DFT results

BEEF-vdW, on RPBE's structures predicts that a (110) slab of BaPdGe2 (barium palladium germanide) (Cmcm) (slab: large) has an adsorption energy of C by BEEF-vdW of 2.99 eV, an adsorption energy of CH3 by BEEF-vdW of 0.51 eV and an adsorption energy of C less that of CH3 by BEEF-vdW of 2.49 eV.
BEEF-vdW, on RPBE's structures predicts that the (100) surface of Y2PdGe (P21/m) has an adsorption energy of C by BEEF-vdW of 2.63 eV, an adsorption energy of CH3 by BEEF-vdW of 0.26 eV and an adsorption energy of C less that of CH3 by BEEF-vdW of 2.37 eV.